Calculations on the bond-breaking step RuCl₂(CO)₃* → RuCl(CO)₃* + Cl* on aluminum-precovered ruthenium (0001), 13.8 Al nm⁻² (lateral cell area: 1.02 nm²) with rev-vdW-DF2 (remark: this method missed its lab check on clean surfaces' barriers) yield a transition-state energy referenced to the vapor-phase reactant of -3.40 eV and a ΔE$_{TS}$ relative to the clean surface (gas-phase reference for both) of 1.41 eV.
With r²SCAN+rVV10//rev-vdW-DF2, we obtain for the reaction IrCl(CO)3* → IrCl(CO)2* + CO* on Si-terminated IrSi(011) (axes b < a < c) precovered with 7.6 CH3 per nm² (1.57 nm² cell) (remark: the same calculation in rev-vdW-DF2 missed its lab check on clean surfaces' barriers; the layer rearranges into a higher form than its reference, and a lower one may exist; any barrier to entering the layer is left out) a transition-state energy referenced to the vapor-phase reactant of -0.09 eV.
Calculations on CH$_3$CH$_2$I* dissociation to C$_2$H$_5$* + I* on N(CH$_3$)$_2$/Mo(110) with 4.5 N(CH$_3$)$_2$ species/nm² (in-plane cell area 1.12 nm²) with optB88-vdW//rev-vdW-DF2 (remark: the same calculation in rev-vdW-DF2 missed its lab check on clean surfaces' barriers; the layer rearranges into a higher form than its reference, and a lower one may exist; the barrier may be too low, as DFT didn't follow the whole path; any barrier to entering the layer is left out) yield a transition-state energy referenced to the vapor-phase reactant of -0.63 eV.
With rev-vdW-DF2, we obtain for the reaction Ir(EtCp)(cod)* → Ir(cod)* + (EtCp)* on Ir(111) precovered with 5.6 CO per nm² (1.61 nm² cell, cod: 1,5-cyclooctadiene) (remark: this method missed its lab check on clean surfaces' barriers; the barrier may be too high, as the path starts above the reactants' lowest state; any barrier to entering the layer is left out; DFT didn't follow the whole path) a transition-state energy referenced to the vapor-phase reactant of -0.16 eV.
With rev-vdW-DF2, we obtain for MoI$_4$* → MoI$_3$* + I* on Mo-precovered, Si-terminated tetragonal MoSi$_2$(112) (19.4 Mo/nm²) (in-plane cell area 1.24 nm²) (remark: this method missed its lab check on clean surfaces' barriers; the barrier may be too high, as the path starts above the reactants' lowest state; the surface itself rearranges; the layer rearranges into a lower form than its reference; only an estimate, as no saddle converged; further bonds break past the saddle) a transition-state energy referenced to the vapor-phase reactant of -8.14 eV.
With optB88-vdW//rev-vdW-DF2, we obtain for the reaction Rh(acac)(cod)* → Rh(cod)* + acac* on Rh(211) precovered with 11.2 H per nm² (1.78 nm² cell, acac: acetylacetonate, cod: 1,5-cyclooctadiene) (remark: the same calculation in rev-vdW-DF2 missed its lab check on clean surfaces' barriers; any barrier to entering the layer is left out; only an estimate, as no saddle converged) a transition-state energy referenced to the vapor-phase reactant of -2.00 eV.
With r²SCAN+rVV10//rev-vdW-DF2, we obtain for decomposition of SiHCl$_3$* to SiCl$_3$* + H* on Ru/Si-terminated RuSi(110) in the CsCl structure type, preloaded with 12.3 O/nm² (in-plane cell area 0.97 nm²) (remark: the same calculation in rev-vdW-DF2 missed its lab check on clean surfaces' barriers; the layer has a lower arrangement that the search missed; the barrier may be too high, as the path starts above the reactants' lowest state; the surface itself rearranges; counts from the reactant's rearranged layer; the top may be too high, as its layer is in a higher form than the reactant's; the search may have missed a lower arrangement of the layer; may include a further rebuilding of the surface) a transition-state energy referenced to the vapor-phase reactant of 1.06 eV.
Calculations on the reaction HCl* → Cl* + H* on Al-terminated Al$_3$Ti(110) precovered with 11.4 Cl per nm² (in-plane cell area 1.4 nm²) with rev-vdW-DF2 (remark: this method missed its lab check on clean surfaces' barriers; the layer has a lower arrangement that the search missed; the surface itself rearranges; counts from the reactant's rearranged layer; the top may be too high, as its layer is in a higher form than the reactant's; may include a further rebuilding of the surface) yield a transition-state energy referenced to the vapor-phase reactant of 0.24 eV and a ΔE$_{TS}$ relative to the clean surface (gas-phase reference for both) of 0.33 eV.
With r²SCAN+rVV10//rev-vdW-DF2, we obtain for the reaction Ti(CH3)Cl3* → TiCl3* + CH3* on Si-terminated C54-TiSi2(111) precovered with 8.8 CH3 per nm² (in-plane cell area 1.36 nm²) (remark: the same calculation in rev-vdW-DF2 missed its lab check on clean surfaces' barriers; the surface itself rearranges; the layer rearranges into a higher form than its reference, and a lower one may exist; may include a further rebuilding of the surface; only an estimate, as no saddle converged) a transition-state energy referenced to the vapor-phase reactant of 1.69 eV.
With r²SCAN+rVV10//rev-vdW-DF2, we obtain for SiH$_2$I$_2$* dissociating to SiHI$_2$* + H* on Co/Si-terminated CoSi(100) at 0.6 iPr-dad/nm² (1.56 nm² cell, iPr-dad: 1,4-diisopropyl-1,4-diazabutadiene) (remark: the same calculation in rev-vdW-DF2 missed its lab check on clean surfaces' barriers; the slab's lower magnetic state isn't used) a transition-state energy referenced to the vapor-phase reactant of -2.58 eV.
Calculations on the reaction Co(EtCp)2* → Co(cyclo[C(CHCH3)CHCHCHCH])(EtCp)* + H* on Si-terminated CoSi2(111) precovered with 2.0 (EtCp) per nm² (in-plane cell area 1.49 nm²) with RPBE//rev-vdW-DF2 (remark: the layer rearranges into a higher form than its reference, and a lower one may exist; the search may have missed a lower arrangement of the layer) yield a transition-state energy referenced to the vapor-phase reactant of 2.88 eV and a ΔE$_{TS}$ relative to the clean surface (gas-phase reference for both) of 1.85 eV.
With RPBE//rev-vdW-DF2, we obtain for the dissociation of IrCl(CO)$_3$* into IrCl(CO)$_2$* and CO* on the Al/Ir-terminated IrAl(110) surface precovered with 15.6 Ir atoms per nm² (in-plane cell area 1.02 nm²) (remark: the barrier may be far too high, as the path may not begin at the reactant's lowest pose) a transition-state energy referenced to the vapor-phase reactant of -1.89 eV.
With RPBE//rev-vdW-DF2, we obtain for Cl transfer to the surface (SiH$_2$Cl$_2$* → SiH$_2$Cl* + Cl*) on the Si-terminated Mo$_3$Si(110) slab with a preadsorbed F layer of 14.8 atoms nm⁻² (in-plane cell area 1.35 nm²) (remark: the layer has a lower arrangement that the search missed; the surface itself rearranges; counts from the reactant's rearranged layer; the top may be too high, as its layer is in a higher form than the reactant's; may include a further rebuilding of the surface) a transition-state energy referenced to the vapor-phase reactant of 3.58 eV.
With r²SCAN+rVV10//rev-vdW-DF2, we obtain for the reaction RuCl₂(CO)₃* → RuCl₂(CO)₂* + CO* on Al-terminated RuAl(100) whose surface already holds 1.9 CH₃CH(CH₂)CH₃ per nm² (lateral cell area: 1.07 nm²) (remark: the same calculation in rev-vdW-DF2 missed its lab check on clean surfaces' barriers) a transition-state energy referenced to the vapor-phase reactant of -3.83 eV and a ΔE$_{TS}$ relative to the clean surface (gas-phase reference for both) of 0.07 eV.
Calculations on WF$_6$* → WF$_5$* + F* on W-precovered, Si-terminated tetragonal WSi$_2$(112) (18.5 W/nm²) (in-plane cell area 1.24 nm²) with optB88-vdW//rev-vdW-DF2 (remark: the same calculation in rev-vdW-DF2 missed its lab check on clean surfaces' barriers; the layer is metastable; only an estimate, as no saddle converged) yield a transition-state energy referenced to the vapor-phase reactant of -4.65 eV.
Calculations on the reaction Zr(CH3)2Cp2* → Zr(CH2)(CH3)Cp2* + H* on Al-terminated D023-ZrAl3(110) with RPBE//rev-vdW-DF2 (remark: the barrier may be too low, as DFT didn't follow the whole path) yield a transition-state energy referenced to the vapor-phase reactant of 1.33 eV.
Calculations on the reaction Ni(CH2CHCH2)(Cp)* → Ni(CH2CHCH)(Cp)* + H* on Al/Ni-terminated NiAl(110) precovered with 22.4 Ni per nm² (0.94 nm² cell) with optB88-vdW//rev-vdW-DF2 (remark: the same calculation in rev-vdW-DF2 missed its lab check on clean surfaces' barriers; the surface itself rearranges; the layer rearranges into a higher form than its reference, and a lower one may exist; only an estimate, as no saddle converged) yield a transition-state energy referenced to the vapor-phase reactant of -2.64 eV.
With RPBE//rev-vdW-DF2, we obtain for Al(iPr-amd)I2(ads) → AlI$_2$(ads) + iPr-amd(ads) on Ni$_2$Al$_3$(10$\bar{1}$1) with Al termination (iPr-amd: N,N'-diisopropylacetamidinate) (remark: the barrier may be far too high, as the path may not begin at the reactant's lowest pose; only an estimate, as no saddle converged) a transition-state energy referenced to the vapor-phase reactant of 1.04 eV.
Calculations on Pt(CH$_2$CHCH$_2$)$_2$(ads) → Pt(CH$_2$CHCH$_2$)(CH$_2$CHCH)(ads) + H(ads) on Si-terminated PtSi(011), axes b < a < c, at an I precoverage of 5.7 nm⁻² (in-plane cell area 1.58 nm²) with optB88-vdW//rev-vdW-DF2 (remark: the same calculation in rev-vdW-DF2 missed its lab check on clean surfaces' barriers; only an estimate, as no saddle converged) yield a transition-state energy referenced to the vapor-phase reactant of 0.41 eV and a ΔE$_{TS}$ relative to the clean surface (gas-phase reference for both) of 3.31 eV.
With RPBE//rev-vdW-DF2, we obtain for the elementary step Si$_3$H$_8$(ads) → SiH$_3$SiHSiH$_3$(ads) + H(ads) on CO-precovered (5.7 nm⁻²) δ-Ni$_2$Si(100) with Ni termination, indexed in the b < a < c setting (in-plane cell area 1.05 nm²) a transition-state energy referenced to the vapor-phase reactant of 0.44 eV and a ΔE$_{TS}$ relative to the clean surface (gas-phase reference for both) of 2.38 eV.
Calculations on SiHCl$_3$* → SiHCl$_2$* + Cl* on NbSi$_2$(10$\bar{1}$2), Si-terminated, 3.9 N(CH$_3$)$_2$ nm⁻² precoverage (in-plane cell area 1.53 nm²) with RPBE//rev-vdW-DF2 (remark: the barrier may be too low, as DFT didn't follow the whole path) yield a transition-state energy referenced to the vapor-phase reactant of 2.27 eV.
Calculations on the dissociation of adsorbed SiH$_3$N(CH$_3$)$_2$ into adsorbed SiH$_2$N(CH$_3$)$_2$ and adsorbed H on the Si-terminated (011) surface of MnP-type RhSi (b < a < c setting) precovered with 20.2 Rh per nm² (in-plane cell area 1.58 nm²) with rev-vdW-DF2 (remark: this method missed its lab check on clean surfaces' barriers; the path may rise further; only an estimate, as no saddle converged; a reactant or product has no intact minimum) yield a transition-state energy referenced to the vapor-phase reactant of -0.53 eV.
With RPBE//rev-vdW-DF2, we obtain for the elementary step CH$_3$CH$_2$CH$_3$* → CH$_3$CHCH$_3$* + H* on the Al/Cu-terminated η2-CuAl(001) surface, with cell axes ordered b < c < a a transition-state energy referenced to the vapor-phase reactant of 1.72 eV.
Calculations on the reaction TaI5* → TaI4* + I* on Al-terminated Al3Ta(110) precovered with 3.6 CH3CH(CH2)CH3 per nm² (1.4 nm² cell) with RPBE//rev-vdW-DF2 (remark: the layer rearranges into a higher form than its reference, and a lower one may exist; any barrier to entering the layer is left out) yield a transition-state energy referenced to the vapor-phase reactant of 1.53 eV.